crystal, symmetry, functional, mean Bader basin volume (Na) [Å³], mean Bader basin volume (Bi) [Å³], mean Bader basin volume (As) [Å³], mean Bader basin volume (Te) [Å³]
Na2BiAsTe4, P2/m, r²SCAN+rVV10, 10.3, 25.8, 20.7, 44.0